Computed values

## AgInSSe (space group #24)
CAM-B3LYP results
calculated bandgap: 3.7 eV

## VFe₄AlSi₂ (space group #166), (10-10)-plane biaxial strain: -0.75%
DFT-HSE06 results
calculated bandgap: 1.4 eV

## Ga2AlNP2 (space group I-4m2), -3.6% biaxial strain in the (001) plane
rSCAN results
calculated bandgap: 0.7 eV

## rutile ruthenium dioxide, (110) biaxial strain, ε∥ = +3%, ε⊥ = 0
MS1 results
calculated bandgap: 0.0 eV
measured: unstrained RuO2 (rutile, P42/mnm): band gap 0 eV (metallic, no gap)

## AgZnAsO₄ (space group #82), (001)-plane biaxial strain: -0.75%
DFT-HSE06 results
calculated bandgap: 2.8 eV

## GaAl2NP2 (space group P3m1)
DFT-r2SCAN results
calculated bandgap: 0.6 eV

## In₂AlGaAs₂Sb₂ (space group #6), (001)-plane biaxial strain: +3%
r2SCAN+D4 results
calculated bandgap: 0.0 eV

## ordered Sc₀.₂₅Al₀.₇₅N (space group #38), at 4 GPa
DD-PBE0 results
calculated bandgap: 4.3 eV

## Cd6SSe2Te3 (space group P3m1)
PBE0 results
calculated bandgap: 1.6 eV

## Fe₂Co (space group #164), (0001)-plane biaxial strain: +1.5%
DFT-HSE06 results
calculated bandgap: 0.0 eV

## Hf₂TiS₅Se (space group #8), under uniaxial strain of +3% in the [100] direction
RS-DDH results
calculated bandgap: 1.1 eV

## In₂GeS (space group #166)
HSE03 results
calculated bandgap: 0.0 eV

## rhombohedral LaGaO3 (space group R-3c), +2.4% uniaxial strain along [1-100]
DFT-HSE06 results
calculated bandgap: 5.3 eV
measured: unstrained LaGaO3 (orthorhombic perovskite, Pnma): band gap 4.4 eV

## Pb₄Zr₃O₁₀ (space group #139), same cell size and shape as Ba₄Zr₃O₁₀
mTASK results
calculated bandgap: 3.5 eV

## ordered Cd₀.₈₇₅Zn₀.₁₂₅S (space group #156)
DD-RSH-CAM results
calculated bandgap: 2.8 eV

## K₂MgGeSe₄ (space group #121), (110)-plane biaxial strain: +1.2%
RS-DDH results
calculated bandgap: 3.4 eV